First-principles data

formula  symmetry  system  theory  remark  result
ZrNbSi  Ima2  -  PET-MAD-S 1.6 (machine-learned potential)  -  volume per atom 17.7 Å^3/atom
Os2Se5  C2/m, no. 12  -  MACE-MPA-0 (machine-learned potential)  -  bulk modulus 42 GPa
La3Ga2  I4/mmm, no. 139  -1.5% isotropic strain within the (001) plane  PBEsol  without LO-TO splitting  highest phonon wavenumber at q = 0 (without LO–TO splitting) 136 cm^-1
FeCo2PdN  P4/mmm, no. 123  applied [110]–[001] shear of +2.25%  HSE06  -  calculated bandgap energy 0.00 eV
CsB3S5  P1, no. 1  -  PBEsol  -  heat of formation -0.68 eV/atom
Co3Pt6NiPd2  P-1  -  PBEsol  -  heat of formation -0.01 eV/atom
In4AlNSb4  R3m  -  PET-MAD-S 1.6 (machine-learned potential)  without LO-TO splitting  highest phonon wavenumber at q = 0 (without LO–TO splitting) 533 cm^-1
KS8  I-4m2, no. 119  -  r2SCAN+D4  -  volume per atom 28.3 Å^3/atom
Sr2Ru4Si3Ge  Amm2, no. 38  -  r2SCAN  -  volume per atom 18.6 Å^3/atom
PdGaSn  F-43m, no. 216  -  HSE06  -  volume per atom 20.0 Å^3/atom
Ti4GeC2Sb  P-6m2, no. 187  -  optB88-vdW  -  density of states within about 0.2 eV of the Fermi energy 0.597 states/eV per atom
RuIr2Cu  P4/mmm  -  PBEsol  without LO-TO splitting  highest phonon wavenumber at q = 0 (without LO–TO splitting) 243 cm^-1
WRh7  Fm-3m, no. 225  -  SCAN  -  volume per atom 13.7 Å^3/atom
Ga2AlBP4  Amm2, no. 38  uniaxial strain ∥ [010]: -4.5%, transverse dimensions constant  PBEsol  without LO-TO splitting  highest phonon wavenumber at q = 0 (without LO–TO splitting) 671 cm^-1
BiSb3P4S4  P1, no. 1  -  r2SCAN+D3(BJ)  -  CBM effective mass 0.33 m₀
Nb3Ta  Fm-3m, no. 225  -  r2SCAN  -  electronic mean free path ℓ at room temperature 2.562 nm
C2INO  P-1, no. 2  -  HSE06+D3  -  calculated bandgap energy 3.56 eV
AcCuOTe  P4/nmm, no. 129  +1% isotropic strain within the (001) plane  TM  -  volume per atom 21.1 Å^3/atom
AlNbO4  F-43m, no. 216  -  r2SCAN  without LO-TO splitting  highest phonon wavenumber at q = 0 (without LO–TO splitting) 1043 cm^-1
LaPtSn  P-6m2, no. 187  (11-20) in-plane biaxial strain of -3.6%, no out-of-plane cell relaxation  rMS-RPBEl  -  density of states within about 0.2 eV of the Fermi energy 0.502 states/eV per atom; ⟨vF⟩ 4.464 10⁵ m/s; ΔE vs. the undeformed cell 39.62 meV per atom; average in-plane stress (tensile positive) -7.749 GPa
TaRhAuMn  I-4m2  -  PBEsol  -  bulk modulus 221 GPa
LuSc3N4  P4/mmm, no. 123  -  r2SCAN-L  doubtful: the gap is so narrow that the bands may be crossed or inverted  calculated lowest direct band-gap energy E_dir 0.036 eV
ZnAl2O4 spinel  Fd-3m, no. 227  -2% isotropic strain within the (110) plane  HSE06  -  calculated lowest direct band-gap energy E_dir 6.056 eV
ZnFeSb  P4/nmm  -  LDA  -  density of states within about 0.2 eV of the Fermi energy 0.706 states/eV per atom